Computed values

With r²SCAN, we obtain for a neutral silicon-site vacancy (V_Si) (next to 1 C) in Si6CGe5 [C222, no. 21] (24-atom simulation cell, with respect to the elemental phases) an E_f of 2.21 eV. Calculations on a neutral molybdenum-site vacancy (V_Mo) (next to 6 Al and 6 Pt) in NbMo2Pt4Al4 [Cm, no. 8] (33-atom simulation cell, with respect to the elemental phases) with PBEsol yield an E_f of 0.64 eV. Calculations on a neutral zinc-site vacancy (V_Zn) in Ti2RuZn [P4/mmm, no. 123] (32-atom simulation cell, with respect to the elemental phases) with WC (remark: doubtful: it includes the strain energy of another functional's geometry) yield an E_f of 2.09 eV. With HSE06, we obtain for a neutral Ta-on-Si antisite (next to 1 Nb, 5 Si, 1 Ta and 3 W) in TaNbWSi6 [Fmm2] (27-atom cell, from the pure elements) (remark: doubtful: it includes the strain energy of another functional's geometry) an E_f of 1.91 eV.